AlWO₄ (#14), (0 0 1) slab, 10.0 Å film | HSE06 (remark: doubtful: it includes the strain energy of another functional's geometry) | surface energy 1.22 J/m2
Cu6Al (R-3m), (11-20) surface, 6.5 Å film | r²SCAN+D3(BJ)-ATM (remark: doubtful: it includes the strain energy of another functional's geometry) | surface energy 1.81 J/m2
Y8RuCu2 (C2/m), (110) surface, 9.6 Å film | HISS (remark: doubtful: it includes the strain energy of another functional's geometry) | surface energy 1.15 J/m2
ScY₄S₄ (#87), (1 0 0) slab, 8.4 Å film | HSE06 (remark: doubtful: it includes the strain energy of another functional's geometry) | surface energy 0.87 J/m2
Pd₃Rb₂S₄ (#70), (0 1 0) slab, 8.0 Å film | HSE03 (remark: doubtful: it includes the strain energy of another functional's geometry) | surface energy 0.90 J/m2
Pt₂YCa (#123), (1 1 0) slab, 7.3 Å film | HISS+SOC (remark: doubtful: it includes the strain energy of another functional's geometry) | surface energy 1.01 J/m2
PdGeBi (C2/m), (100) surface, 8.8 Å film | HSE06 (remark: doubtful: it includes the strain energy of another functional's geometry) | surface energy 0.48 J/m2
AlTa₄Si (#97), (1 0 0) slab, 12.4 Å film | HSE06 (remark: doubtful: it includes the strain energy of another functional's geometry) | surface energy 3.18 J/m2
MoW₂Nb₃ (#99), (1 1 0) slab, 4.5 Å film | r²SCAN | surface energy 2.83 J/m2
Al₃CoNb₂ (#194), (10-10) slab, 8.9 Å film | WC (remark: doubtful: it includes the strain energy of another functional's geometry) | surface energy 2.23 J/m2
Ga₆ZnMg₅ (#71), (0 0 1) slab, 12.7 Å film | HSE06 (remark: doubtful: it includes the strain energy of another functional's geometry) | surface energy 0.67 J/m2
CuNi (#194), (10-10) slab, 8.6 Å film | LDA (remark: doubtful: it includes the strain energy of another functional's geometry) | surface energy 2.61 J/m2
CrHfP (#62), (0 0 1) slab, 3.7 Å film | vdW-DF-cx (remark: doubtful: it includes the strain energy of another functional's geometry) | surface energy 2.70 J/m2
PdV (#129), (0 0 1) slab, 11.9 Å film | LDA (remark: doubtful: it includes the strain energy of another functional's geometry) | surface energy 2.20 J/m2
BaNi3 (R-3m), (11-20) surface, 6.1 Å film | HISS (remark: doubtful: it includes the strain energy of another functional's geometry) | surface energy 0.08 J/m2
SrAgCu (I-4m2), (100) surface, 4.3 Å film | PET-MAD-S 1.6 (machine-learned potential) | surface energy 0.82 J/m2
BiLa₃Se₂ (#164), (10-10) slab, 7.6 Å film | SCAN+rVV10 (remark: doubtful: it includes the strain energy of another functional's geometry) | surface energy 1.10 J/m2
lithium orthoniobate (#139), (1 0 0) slab, 4.1 Å film | PET-OMat-S (machine-learned potential) | surface energy 0.34 J/m2
Zn₄PtY₅ (#123), (1 0 1) slab, 10.4 Å film | PET-OMAD-S (machine-learned potential) | surface energy 1.23 J/m2
AlIrTiMg (#216), (1 1 0) slab, 8.8 Å film | PET-OMAD-S (machine-learned potential) | surface energy 1.57 J/m2
Ca6PdBi2 (P-62m), (10-10) surface, 14.5 Å film | PET-OMat-S (machine-learned potential) | surface energy 0.43 J/m2
SnGe₂Se₂Te (#36), (1 1 0) slab, 17.1 Å film | HSE06 | surface energy 0.03 J/m2
Pd3InSn (C2/m), (100) surface, 4.9 Å film | HSE06 (remark: doubtful: it includes the strain energy of another functional's geometry) | surface energy 0.93 J/m2
GaPt₃Fe (#15), (0 0 1) slab, 6.6 Å film | HSE06 (remark: doubtful: it includes the strain energy of another functional's geometry) | surface energy 1.52 J/m2
Y₅SiSe₅ (#12), (1 0 0) slab, 12.1 Å film | PBEsol | surface energy 1.28 J/m2
CoLuH₃ (#63), (1 0 0) slab, 5.3 Å film | MACE-MPA-0 (machine-learned potential) | surface energy 1.27 J/m2
tungsten diarsenide (#36), (0 1 0) slab, 11.7 Å film | r²SCAN | surface energy 1.08 J/m2
Pt₃Ir (#129), (1 0 0) slab, 4.1 Å film | PBEsol | surface energy 2.63 J/m2
Sc2Pt2Ga3Al (Cm), (010) surface, 10.5 Å film | SevenNet-0 (machine-learned potential) | surface energy 1.06 J/m2
Nb₂Ti₃C₄ (#12), (0 0 1) slab, 13.1 Å film | N12 (remark: doubtful: it includes the strain energy of another functional's geometry) | surface energy 2.63 J/m2
Hf₄NO (#14), (1 1 0) slab, 9.3 Å film | PBEsol | surface energy 2.43 J/m2
InAg₂Au₃ (#59), (1 0 0) slab, 4.8 Å film | HISS (remark: doubtful: it includes the strain energy of another functional's geometry) | surface energy 0.75 J/m2